Computed values

HISS predicts that interstitial hydrogen near the interface of an Al$_{2}$O$_{3}$ layer on In-terminated InAs(001) (2.0 Å into the InAs from interface 2, the lower cation-terminated (001) face of InAs against Al2O3, bonded to 1 As at charge +1, bonded to 1 In at charge -1) (remark: one site in one model; a metastable level in HSE06; the same calculation in HSE06 missed its lab check) has a (0/-1) charge transition level above the VBM of InAs of 0.51 eV.